Computed values

- clean TiN(100) surface, reaction Mo(PhEt)2 → Mo(PhEt)* + PhEt* (Mo(PhEt)2 = bis(ethylbenzene)molybdenum) at a full inhibitor layer of aniline (bound by aniline → C6H6N* + ½ H2; 4.5 per nm²), less one molecule per cell,, 1.78 nm² cell, gas at 10 Pa: transition-state theory on r2SCAN+rVV10 (remark: not checked against measurements; a structure isn't fully relaxed; from a constrained structure, not a true saddle; the final products' energy is unknown; with estimated vibrations) log10 of the net rate per site in s⁻¹, ignoring competing reactions (150 °C) -54.7, log10 of the net rate per site in s⁻¹, ignoring competing reactions (250 °C) -44.6, log10 of the net rate per site in s⁻¹, ignoring competing reactions (350 °C) -37.7
- SiOCH, modeled as methylated amorphous SiO2 with 2.8 Si-CH3 and 1.4 OH per nm², reaction C3H9Si* + H2 → C3H10Si + H* at a full inhibitor layer of (diethylamino)trimethylsilane (bound by SiMe3(NEt2) + H* → SiC3H9* + C4H11N; 0.7 per nm²), 1.45 nm² cell, gas at 10 Pa: transition-state theory on optB88-vdW//r2SCAN+rVV10 (remark: r2SCAN+rVV10 missed its lab check on layers' densities and losses; one patch of a glass that a learned potential made; the slab may have a lower form) log10 of the net rate per site in s⁻¹, ignoring competing reactions (150 °C) -27.8, log10 of the net rate per site in s⁻¹, ignoring competing reactions (250 °C) -22.0, log10 of the net rate per site in s⁻¹, ignoring competing reactions (350 °C) -18.0, log10 of the net rate per site in s⁻¹, ignoring competing reactions (450 °C) -15.1
- clean W(110) surface, reaction [C5H14NSi]* + SiH2I2 → I* + [C5H14NSi]SiH2I* at a full inhibitor layer of (dimethylamino)trimethylsilane (bound by SiMe3(NMe2) → SiC5H14N* + ½ H2; 2.0 per nm²), 1.48 nm² cell, gas at 10 Pa: transition-state theory on r2SCAN+rVV10 (remark: not checked against measurements; a product has no bond to the surface, and might desorb; other bonds change too; with estimated vibrations) log10 of the net rate per site in s⁻¹, ignoring competing reactions (250 °C) -3.7, log10 of the net rate per site in s⁻¹, ignoring competing reactions (400 °C) -2.9, log10 of the net rate per site in s⁻¹, ignoring competing reactions (550 °C) -2.4
- amorphous TiO2 with 4.1 OH per 100 Å² of surface, reaction [C5H7O2]* + MoO2Cl2 → Cl* + [C5H7O2]MoO2Cl* at a full inhibitor layer of acetylacetone (enol) (bound by Hacac + OH* → C5H7O2* + H2O; 2.0 per nm²), 1.46 nm² cell, gas at 10 Pa: transition-state theory on ωB97M-V//r2SCAN+rVV10 (remark: not checked against measurements; from a constrained structure, not a true saddle; in the adsorbed product the ligand only bridges to the surface; one patch of a glass that a learned potential made; the constraint may raise the top; the product can fall back, so it assumes a further step that takes 1 s; the top lies beyond the product, and no barrier on the way was located; with estimated vibrations) log10 of the net rate per site in s⁻¹, ignoring competing reactions (550 °C) -7.6
- amorphous Al2O3 with 7.2 OH per 100 Å² of surface, reaction O-H* + HfCl4 → O-HfCl3* + HCl, 1.11 nm² cell, gas at 10 Pa: transition-state theory on HSE06-D3(BJ)//r2SCAN+rVV10 (remark: r2SCAN+rVV10 missed its lab check on sticking probabilities; includes a surface proton's move; one patch of a glass that a learned potential made; other bonds change too; the saddle may be that of another motion; the slab has a lower form) log10 of the net rate per site in s⁻¹, ignoring competing reactions (150 °C) 3.9, log10 of the net rate per site in s⁻¹, ignoring competing reactions (250 °C) 4.1, log10 of the net rate per site in s⁻¹, ignoring competing reactions (350 °C) 4.1, log10 of the net rate per site in s⁻¹, ignoring competing reactions (450 °C) 4.0
- native oxide of tungsten, modeled as amorphous WO3 with 4.1 OH per nm², reaction [C4H12NSi]H* + MoO2Cl2 → [C4H12NSi]MoO2Cl* + HCl at a full inhibitor layer of bis(dimethylamino)dimethylsilane (bound by SiMe2(NMe2)2 + 2 H* → SiC4H13N* + C2H7N; 2.0 per nm²), 1.46 nm² cell, gas at 10 Pa: transition-state theory on optB88-vdW//r2SCAN+rVV10 (remark: not checked against measurements; a product has no bond to the surface, and might desorb; from a constrained structure, not a true saddle; one patch of a glass that a learned potential made; other bonds change too; the reference layer relaxed to a lower form; with estimated vibrations) log10 of the net rate per site in s⁻¹, ignoring competing reactions (250 °C) -0.5, log10 of the net rate per site in s⁻¹, ignoring competing reactions (400 °C) -0.6, log10 of the net rate per site in s⁻¹, ignoring competing reactions (550 °C) -0.5
- bare Cu(111), reaction Hf(NMe2)4 → Hf(NMe2)3* + NMe2* (Hf(NMe2)4 = tetrakis(dimethylamido)hafnium) at a full inhibitor layer of diethyl sulfide (bound by Et2S → C4H9S* + ½ H2; 2.7 per nm²), less one molecule per cell,, 1.48 nm² cell, gas at 10 Pa: transition-state theory on optB88-vdW//r2SCAN+rVV10 (remark: not checked against measurements; an unconfirmed saddle; the inhibitors move aside, over an unknown barrier; the product can fall back, so it assumes a further step that takes 1 s; with estimated vibrations) log10 of the net rate per site in s⁻¹, ignoring competing reactions (150 °C) -19.6, log10 of the net rate per site in s⁻¹, ignoring competing reactions (250 °C) -19.4, log10 of the net rate per site in s⁻¹, ignoring competing reactions (350 °C) -19.2
- clean Ru(0001) surface, reaction Ru(tmm)(CO)3 → C7H5O3Ru* + H* (by C-H scission; Ru(tmm)(CO)3 = tricarbonyl(trimethylenemethane)ruthenium) at a full inhibitor layer of 1-hexyne (bound by BuCCH → C6H9* + ½ H2; 6.3 per nm²), 1.57 nm² cell, gas at 10 Pa: transition-state theory on rev-vdW-DF2//r2SCAN+rVV10 (remark: not checked against measurements; a structure isn't fully relaxed; from a constrained structure, not a true saddle; the final products' energy is unknown; with estimated vibrations) log10 of the net rate per site in s⁻¹, ignoring competing reactions (150 °C) -95.0, log10 of the net rate per site in s⁻¹, ignoring competing reactions (250 °C) -77.1, log10 of the net rate per site in s⁻¹, ignoring competing reactions (350 °C) -64.9
- hydroxylated m-ZrO2(-111) surface (4.5 bridging OH/nm²), reaction [C6H6N]* + Ru(EtCp)2 → EtCp* + [C6H6N]Ru(EtCp)* (Ru(EtCp)2 = bis(ethylcyclopentadienyl)ruthenium) at a full inhibitor layer of aniline (bound by aniline + OH* → C6H6N* + H2O; 2.3 per nm²), 1.33 nm² cell, gas at 10 Pa: transition-state theory on optB88-vdW//r2SCAN+rVV10 (remark: not checked against measurements; from a constrained structure, not a true saddle; the product can fall back, so it assumes a further step that takes 1 s; with estimated vibrations) log10 of the net rate per site in s⁻¹, ignoring competing reactions (150 °C) -22.0, log10 of the net rate per site in s⁻¹, ignoring competing reactions (250 °C) -20.6, log10 of the net rate per site in s⁻¹, ignoring competing reactions (350 °C) -19.7
- amorphous HfO2 with 6.7 OH per 100 Å² of surface, reaction O-H* + HfCl4 → O-HfCl3* + HCl at a full inhibitor layer of hexanethiol (bound by HexSH + OH* → C6H13S* + H2O; 4.2 per nm²), less one molecule per cell,, 1.19 nm² cell, gas at 10 Pa: transition-state theory on r2SCAN+rVV10 (remark: not checked against measurements; a higher saddle may lie on the way; an unconfirmed saddle; one patch of a glass that a learned potential made; the separated products may be too high; with estimated vibrations) log10 of the net rate per site in s⁻¹, ignoring competing reactions (150 °C) 3.6, log10 of the net rate per site in s⁻¹, ignoring competing reactions (250 °C) 4.1, log10 of the net rate per site in s⁻¹, ignoring competing reactions (350 °C) 4.1
- bare cubic TaN(100), distorted, reaction HfI4 → HfI3* + I*, 1.54 nm² cell, gas at 10 Pa: transition-state theory on rev-vdW-DF2//r2SCAN+rVV10 (remark: this method missed its lab check on sticking probabilities; a structure isn't fully relaxed; its electronic state is in doubt; the ideal slab's distortion is peculiar to this cell; the product can fall back, so it assumes a further step that takes 1 s; the product is barely a minimum) log10 of the net rate per site in s⁻¹, ignoring competing reactions (150 °C) -7.4, log10 of the net rate per site in s⁻¹, ignoring competing reactions (250 °C) -5.8, log10 of the net rate per site in s⁻¹, ignoring competing reactions (350 °C) -4.8, log10 of the net rate per site in s⁻¹, ignoring competing reactions (450 °C) -4.0
- amorphous Si3N4 with 4.3 NH2 and 4.3 NH per nm², reaction Mo(CO)6 → MoC6O6(NH2)* (in which the surface's Si-N bond parts, with what it took from the surface in brackets) at a full inhibitor layer of methanesulfonic acid (bound by MeSO3H + NH2* → CH3SO3* + NH3; 3.4 per nm²), less one molecule per cell,, 1.16 nm² cell, gas at 10 Pa: transition-state theory on rev-vdW-DF2//r2SCAN+rVV10 (remark: not checked against measurements; its edge-sharing tetrahedra may be unusually reactive; one patch of a glass that a learned potential made; the product can fall back, so it assumes a further step that takes 1 s; the slab has a lower form; with estimated vibrations) log10 of the net rate per site in s⁻¹, ignoring competing reactions (150 °C) -19.9, log10 of the net rate per site in s⁻¹, ignoring competing reactions (250 °C) -18.5, log10 of the net rate per site in s⁻¹, ignoring competing reactions (350 °C) -17.7
- clean Pt(111) surface, reaction C2H5O* → C2H4O + H* at a full inhibitor layer of ethanol (bound by EtOH → C2H5O* + ½ H2; 4.2 per nm²), 1.67 nm² cell: transition-state theory on r2SCAN+rVV10 (remark: this method missed its lab check on layers' densities and losses; other bonds change too; the loss may only thin the layer) log10 of the net rate per site in s⁻¹, ignoring competing reactions (150 °C) 1.9, log10 of the net rate per site in s⁻¹, ignoring competing reactions (250 °C) 4.9, log10 of the net rate per site in s⁻¹, ignoring competing reactions (350 °C) 6.7, log10 of the net rate per site in s⁻¹, ignoring competing reactions (450 °C) 7.7
- bare Co(0001), reaction [C5H7O2]* + HfCl4 → Cl* + [C5H7O2]HfCl3* at a full inhibitor layer of acetylacetone (enol) (bound by Hacac → C5H7O2* + ½ H2; 2.7 per nm²), 1.47 nm² cell, gas at 10 Pa: transition-state theory on optB88-vdW//r2SCAN+rVV10 (remark: not checked against measurements; from a constrained structure, not a true saddle; the product can fall back, so it assumes a further step that takes 1 s; with estimated vibrations) log10 of the net rate per site in s⁻¹, ignoring competing reactions (150 °C) -0.9, log10 of the net rate per site in s⁻¹, ignoring competing reactions (250 °C) -3.1, log10 of the net rate per site in s⁻¹, ignoring competing reactions (350 °C) -4.6
- clean Mo(110) surface, reaction C2H3O* + H2O → C2H4O + OH* at a full inhibitor layer of acetic acid (bound by AcOH → C2H3O* + O* + ½ H2; 3.9 per nm²), 1.54 nm² cell, gas at 10 Pa: transition-state theory on optB88-vdW//r2SCAN+rVV10 (remark: r2SCAN+rVV10 missed its lab check on layers' densities and losses; the loss may only thin the layer) log10 of the net rate per site in s⁻¹, ignoring competing reactions (150 °C) -4.6, log10 of the net rate per site in s⁻¹, ignoring competing reactions (250 °C) -3.8, log10 of the net rate per site in s⁻¹, ignoring competing reactions (350 °C) -3.3, log10 of the net rate per site in s⁻¹, ignoring competing reactions (450 °C) -2.8
- amorphous Ta2O5 with 4.7 OH per 100 Å² of surface, reaction [C6H6N]* + MoCl5 → Cl* + [C6H6N]MoCl4* at a full inhibitor layer of aniline (bound by aniline + OH* → C6H6N* + H2O; 3.9 per nm²), 1.27 nm² cell, gas at 10 Pa: transition-state theory on r2SCAN+rVV10 (remark: not checked against measurements; from a constrained structure, not a true saddle; in the adsorbed product the ligand only bridges to the surface; its electronic state is in doubt; one patch of a glass that a learned potential made; the adsorbed precursor is ionized, so this holds only at about one per cell; the product can fall back, so it assumes a further step that takes 1 s; the slab has a lower form; the top may be a constrained point on the way into the layer; with estimated vibrations) log10 of the net rate per site in s⁻¹, ignoring competing reactions (250 °C) -7.3, log10 of the net rate per site in s⁻¹, ignoring competing reactions (400 °C) -8.6, log10 of the net rate per site in s⁻¹, ignoring competing reactions (550 °C) -9.4